formula	symmetry	functional	electronic DOS in a window of about ±0.4 eV centered on the Fermi energy [states/eV per atom]	shear modulus (VRH average) [GPa]	Hill Young's modulus EH [GPa]	elastic tensor component C11 [GPa]	elastic tensor component C12 [GPa]	elastic tensor component C44 [GPa]	expt.
α-Sn	Fd-3m	LDA	0.073	24.19	61.69	68.84	34.25	30.28	C11 69 GPa (cubic, single crystal), C12 29 GPa (diamond), C44 36.2 GPa (gray tin, 300 K); Sn (I41/amd): Young's modulus 55 GPa (298 K); Sn (β (tetragonal), I41/amd): shear modulus 20.6 GPa